Computed values

At the r²SCAN level, hexagonal Cu2NbO3 (P6/mmm) shows a formation energy of -1.58 eV atom⁻¹.
According to r2SCAN+U+rVV10, monoclinic CoInTeO5 (P21) has a formation energy of -1.40 eV atom⁻¹.
At the r²SCAN level, orthorhombic ZnHfF6 (Pmn21) (no spin) shows a formation energy of -3.48 eV atom⁻¹.
At the r²SCAN level, AuTaO4 (Imma) shows a formation energy of -1.76 eV atom⁻¹.
At the r²SCAN level, CaAl5P3 (P21/m) shows a formation energy of -0.60 eV atom⁻¹.
At the PBEsol level, hexagonal Tm2Te (P63/mmc) shows a formation energy of -0.75 eV atom⁻¹.
According to r2SCAN+rVV10, monoclinic AgGaSn2Bi4 (Cm) has a formation energy of 0.02 eV atom⁻¹.
At the r2SCAN+U level, triclinic CdFe4V2O12 (P1) shows a formation energy of -1.86 eV atom⁻¹.
According to r²SCAN, NaZnAs (Pnma) has a formation energy of -0.54 eV atom⁻¹.
At the vdW-DF3-opt2 level, Rb2YSbS4 (R-3m) shows a formation energy of -1.38 eV atom⁻¹.
According to r2SCAN+rVV10, rhombohedral YCuAlP (R3m) has a formation energy of -0.76 eV atom⁻¹.
According to r²SCAN, triclinic VMoCoAgZnSi (P1) has a formation energy of 0.09 eV atom⁻¹.
According to r²SCAN, MnP-type PdGe (Pnma) has a formation energy of -0.42 eV atom⁻¹.
At the r²SCAN level, monoclinic Nb3Mo2C (P21/m) shows a formation energy of -0.26 eV atom⁻¹.
According to r²SCAN, tetragonal CaTi2O5 (P42/mnm) (no spin) has a formation energy of -3.31 eV atom⁻¹.
At the r2SCAN+rVV10 level, rhombohedral MnNb3Se8 (R3m) shows a formation energy of -0.88 eV atom⁻¹.
According to r2SCAN+rVV10, orthorhombic MgGeAs2 (Pna21) has a formation energy of -0.34 eV atom⁻¹.
At the r²SCAN level, MgGa2C2 (P-3m1) shows a formation energy of 0.10 eV atom⁻¹.
At the r2SCAN+rVV10 level, monoclinic Fe4S3 (P21/m) shows a formation energy of -0.35 eV atom⁻¹.
At the r2SCAN+rVV10 level, YCuTe2 (R-3m) shows a formation energy of -0.88 eV atom⁻¹.
At the r2SCAN+rVV10 level, monoclinic TiTaBi2 (Cm) shows a formation energy of -0.10 eV atom⁻¹.
At the r²SCAN level, trigonal InGeSi (P-3) shows a formation energy of 0.04 eV atom⁻¹.
According to r²SCAN, trigonal CoPd2Au6Zn9 (P-31m) has a formation energy of -0.27 eV atom⁻¹.
At the r²SCAN level, orthorhombic Hf5Ti2B2 (Pmma) shows a formation energy of -0.36 eV atom⁻¹.